First-principles data

1. orthorhombic CaCu₆Ga₆ (space group Immm): r²SCAN average Ca Bader charge 1.32 e, average Cu Bader charge -0.23 e, average Ga Bader charge 0.01 e
2. cubic IrRuSnZn (space group F4̄3m): r²SCAN mean atomic volume 15.0 Å³/atom
3. cubic Cr₂FeV (space group F4̄3m): r²SCAN N_3d(EF) of V in states/(eV·V atom) 0.44, N_3d(EF) of Cr in states/(eV·Cr atom) 0.36, N_3d(EF) of Fe in states/(eV·Fe atom) 0.27
4. monoclinic Ag₃Br₂CeCl₆ (space group C2/m): r2SCAN+rVV10 dNN(Ag–Br) 2.63 Å, dNN(Ce–Cl) 2.63 Å
5. monoclinic TaTi (space group P2₁/m): r²SCAN electron occupation of the 3d subshell per titanium atom 2.9, barycentre of the filled part of the Ti 3d band referenced to the Fermi energy -1.28 eV, electron occupation of the 5d subshell per tantalum atom 4.1, barycentre of the filled part of the Ta 5d band referenced to the Fermi energy -1.70 eV
6. La5Rh2Bi (space group I4/mcm): r²SCAN ⟨V_Bader⟩(La) 26.5 Å³, ⟨V_Bader⟩(Rh) 30.4 Å³, ⟨V_Bader⟩(Bi) 43.8 Å³
7. monoclinic HfMgNa₂Se₄ (space group P2/m): r²SCAN energy above the convex hull 10 meV atom⁻¹, cohesive energy Ec 4.05 eV per atom, calculated density 5.13 g/cm^3, formation energy with SOC -1.508 eV per atom
8. tetragonal Au₂GaGeSr (space group P4/nmm): r²SCAN ⟨V_Bader⟩(Sr) 18.7 Å³, ⟨V_Bader⟩(Au) 25.9 Å³, ⟨V_Bader⟩(Ga) 17.0 Å³, ⟨V_Bader⟩(Ge) 19.0 Å³